Calculated properties

r2SCAN gives a (1 0 2)-oriented surface of MgPdAl₆ (P4/mmm, No. 123) a work function of 4.45 eV.
In the lab, MoO2 (P21/c) shows a work function of 5.9 eV (photoemission spectroscopy). r2SCAN predicts that a (0 1 1)-oriented surface of monoclinic MoO₂ (P2₁/c, No. 14) has a work function of 5.32 eV.
r2SCAN predicts that a (101̄1)-oriented surface of NiRh₃ (P6₃/mmc, No. 194) has a work function of 4.74 eV.
r2SCAN gives a (1 1 4)-oriented surface of MgNiIn₄ (I4/mcm, No. 140) (treated as non-magnetic) a work function of 4.08 eV.
r2SCAN gives a (1 0 5)-oriented surface of DyCo₂Ge₂ (I4/mmm, No. 139) a work function of 3.90 eV.
r2SCAN gives the (101) surface of ErRhP (Pnma) a work function of 2.92 eV.
r2SCAN predicts that a (1 1 2)-oriented surface of V₅Si₃ (I4/mcm, No. 140) has a work function of 3.97 eV.
r2SCAN predicts that a (0 1 2)-oriented surface of Au₃Sb (Pmmn, No. 59) has a work function of 4.78 eV.
r2SCAN gives a (1 0 2)-oriented surface of ScCu (Pnma, No. 62) a work function of 3.48 eV.
r2SCAN predicts that the (10-14) surface of MnCo3Ge2 (P-3m1) has a work function of 4.63 eV.
r2SCAN predicts that the (101) surface of SrNiGe (Pnma) (no spin) has a work function of 2.25 eV.
r2SCAN gives a (112̄3)-oriented surface of La₂Rh₃Ge (R3̄m, No. 166) a work function of 3.10 eV.
PBEsol predicts that a (011̄8)-oriented surface of Hf₄AuC₂N (R3̄m, No. 166) has a work function of 3.51 eV.
r2SCAN predicts that a (1 1 1̄)-oriented surface of La₄B₂N₅ (C2/m, No. 12) has a work function of 2.28 eV.
r2SCAN predicts that the (311) surface of Sc2Ir5GaB2 (P4/mbm) has a work function of 4.60 eV.
r2SCAN predicts that a (0 0 1)-oriented surface of BaRh₅P₂ (Immm, No. 71) has a work function of 2.61 eV.